Cu(100) clean surface, reaction H2 → H* + H* (dissociative adsorption), 1.01 nm² surface cell
functional: r2SCAN+rVV10
R(H-H) in the transition-state geometry, bond broken: 1.08 angstrom
lower limit of the transition-state imaginary frequency: 908 1/cm

Si(110):H, reaction H* + H* → H2(g) (recombinative desorption) at two top atoms that face each other across a trough (Si-H and Ge-H), 1.25 nm² surface cell
functional: r2SCAN+rVV10
d(H–H) at the TS (bond formed): 0.77 angstrom
d(Si–H) at the TS (bond cleaved): 2.48 angstrom
d(Ge–H) at the TS (bond cleaved): 2.52 angstrom
lower limit of the transition-state imaginary frequency: 265 1/cm